First-principles data

crystal; symmetry; system; method; remark; result; expt.
zircon-type EuCrO₄; -; (100) facet, thickness t = 3.6 Å; SOGGA; -; work function 4.26 eV; -
IrPt2; P-3m1; (10-10) surface, 21.5 Å film; HSE06; -; work function 5.55 eV; -
CuAu-type NbIr; -; (101) facet, thickness t = 9.1 Å; r2SCAN+SOC; doubtful: the cells may differ in a second way, such as a distortion that only some of them made, so their differences needn't come from the stated change; density of states within about 0.2 eV of the Fermi level 0.866 states/eV per atom; -
orthorhombic RuNi₅; Pmmn, no. 59; (010) facet, thickness t = 3.7 Å; HISS; doubtful: it includes the strain energy of another functional's geometry; surface energy 1.71 J/m²; -
hcp nickel; P6₃/mmc, no. 194; (101̄1) facet, thickness t = 7.5 Å; EAM (force field); -; surface energy 1.76 J/m²; Ni (Fm-3m): mean surface energy 1.9 J/m²
triclinic La₅YP₂S₄; P1, no. 1; -; N12; -; theoretical band gap 0.00 eV; -
hexagonal HfZrCGe; P6̄m2, no. 187; neutral carbon vacancy, relative to the pure elements, supercell of 32 atoms; HSE06; doubtful: it includes the strain energy of another functional's geometry; defect formation energy 3.40 eV; -
Cd3ZnSTe3; Amm2; neutral Zn-on-Cd antisite (next to 1 S and 3 Te), 32-atom cell, from the pure elements; BLYP; doubtful: it includes the strain energy of another functional's geometry; defect formation energy -0.18 eV; -
rhombohedral Mn₃Fe₃Co₅Si₅; R3m, no. 160; -; r²SCAN; -; "density 7.456 g/cm³; mean distance to the nearest neighbour 2.381 Å; lattice constant a 7.842 Å; lattice constant c 9.629 Å; mean distance from Co to its 14 nearest neighbours 2.563 Å"; -
Ca3N2; P-3m1; -; PBEsol+D3(BJ); -; theoretical band gap 1.70 eV; Ca3N2 (α, anti-bixbyite, Ia-3): band gap 1.55 eV
rutile molybdenum(IV) oxide; P4₂/mnm, no. 136; -; LDA; doubtful: it includes the strain energy of another functional's geometry; energy of formation -2.12 eV per atom; formation enthalpy -130 kcal/mol (tetragonal, TiO2 type, 298 K)
Pd5Ni4; Immm; Cu substituting for Ni, 25% Cu; PBEsol; -; "lattice constant a 2.679 Å; lattice constant b 8.032 Å; lattice constant c 10.84 Å; mean distance from the doped site to its 12 nearest neighbours 2.625 Å; change in volume per atom 0.701 %"; -
layered hexagonal MgMoN₂; -; gadolinium substitutional on molybdenum, substitution level 1/8; HSE12s; -; theoretical gap between filled and empty levels 0.000 eV; -
tetragonal Zr₄ZnGa; I422, no. 97; aluminum substitutional on gallium, substitution level 1/4; r2SCAN+SOC; -; density of states within about 0.4 eV of the Fermi level 0.902 states/eV per atom; -
SrCaAg; I4mm; neutral Ca vacancy, 27-atom cell, from the pure elements; MACE-MPA-0 (machine-learned potential); -; defect formation energy 0.88 eV; -
tetragonal Ta₂Co₂AlSb; I4̄2d, no. 122; neutral aluminum vacancy, relative to the pure elements, supercell of 24 atoms; HSE06; doubtful: it includes the strain energy of another functional's geometry; defect formation energy 5.68 eV; -
rhombohedral cadmium(II) sulfide; R3m, no. 160; neutral cadmium vacancy (site 2 of 3), 24 atoms per supercell; HSE06; -; "theoretical widest gap near the Fermi level 1.617 eV; theoretical gap between filled and empty levels 0.000 eV; net spin moment of the cell 2 μB; largest spin moment on one atom 0.338 μB"; undoped CdS (greenockite, P63mc): band gap 2.4 eV
monoclinic MgV₂O₂F₈; C2/m, no. 12; 2D slab, 3-layer; MACE-MPA-0+D3(BJ) (machine-learned potential); -; cleavage energy -0.11 J/m²; -
LaAgPb; -; (112̄0)-oriented film, ≈7 Å thick, Ag → Au substitution at the outermost Ag sites; PBEsol; -; work function 3.77 eV; -
cubic K3Bi; Fm-3m; neutral Bi vacancy, 32-atom cell, K-rich; HSE06; doubtful: it includes the strain energy of another functional's geometry; defect formation energy 1.05 eV; -
rhombohedral Hf₃Zr₃TaN₈; R3̄m, no. 166; -; r2SCAN+SOC; -; density of states within about 0.4 eV of the Fermi level 0.279 states/eV per atom; -
SrPtCuAs2; P4/nmm; neutral As interstitial, 30-atom cell; r2SCAN+SOC; -; density of states within about 0.4 eV of the Fermi level 0.276 states/eV per atom; -
orthorhombic In₃Ga₂As₃Sb₂; Imm2, no. 44; -; r²SCAN; -; theoretical band gap 0.00 eV; -
trigonal LaAg₃Sb₂; P3̄m1, no. 164; neutral lanthanum self-interstitial, relative to the pure elements, supercell of 36 atoms; r²SCAN; -; defect formation energy 3.42 eV; -
LiLuTe2; P-3m1; neutral H interstitial, 36-atom cell; r²SCAN; -; "theoretical widest gap near the Fermi level 1.554 eV; theoretical gap between filled and empty levels 0.000 eV"; -
monoclinic PdNb₂Se₃S₃; Cm, no. 8; -; r2SCAN+D3(BJ); -; energy of formation -0.93 eV per atom; -
orthorhombic cuprous telluride; Cmcm, no. 63; -; r2SCAN+rVV10; -; energy of formation 0.03 eV per atom; Cu2Te (hexagonal, P6/mmm): formation enthalpy -41.8 kJ/mol (298 K)
monoclinic Y₈FeGa₂; C2/m, no. 12; (110) facet, thickness t = 14.3 Å; HSEsol; doubtful: it includes the strain energy of another functional's geometry; surface energy 1.14 J/m²; -
tetragonal Y₄ScCu₅; P4/mmm, no. 123; (110) facet, thickness t = 9.6 Å; LDA; doubtful: it includes the strain energy of another functional's geometry; surface energy 1.32 J/m²; -
rhombohedral MgCd₄S₃Se₂; R3m, no. 160; -; r²SCAN; -; hole mass (harmonic mean over directions) 0.398 m_e; -
rhombohedral In₄GaAs₃Sb₂; R3m, no. 160; (112̄0) facet, thickness t = 4.4 Å; PBEsol; -; electron affinity 3.71 eV; -
Al5AsP3Sb; Cm; -; r²SCAN; -; "mean distance from As to its 4 nearest neighbours 2.457 Å; mean distance from P to its 4 nearest neighbours 2.392 Å"; -